Computed values

| compound | space group | system | method | mean nearest-neighbour distance [angstrom] | geometric slab thickness excluding atomic radii [angstrom] | min. internuclear distance [angstrom] |
|---|---|---|---|---|---|---|
| Zr$_3$NO (0001) surface | R$\bar{3}$ | 5.2 Å film | r2SCAN meta-GGA | 2.120 | 4.396 | 2.086 |